According to TASK, CrPd$_2$Ag in P4/mmm (at 16 GPa) has a magnetic moment per atom of 0.96 Bohr magnetons per atom.

At the HSE06 hybrid DFT level, K$_4$NiO$_4$ in C2/m shows a magnetic moment per atom of 0.22 Bohr magnetons per atom.